Computed values

When Cs2MnAuS4 (Amm2) is calculated with r²SCAN+rVV10, the volume per atom is 37 Å³ per atom.